* Mo(110), with half a layer of O in threefold hollows (2×1), surface Mo atom (bonded to O and 10 Mo, and to Cl of the adsorbate; 1.1 Å below the adsorbate-free surface's top heavy atom) beside intact adsorbed MoOCl4, coverage 0.89 per nm²: r2SCAN+rVV10 (remark: partly dissociated, with a bond stretched by over 18%; at best metastable, as a reacted form is lower) r(Mo-O) 2.06 Å, smallest bond length d(Mo–Mo) 2.65 Å, maximum Mo–Mo bond length 3.20 Å, d(Mo–Cl_ads) 2.50 Å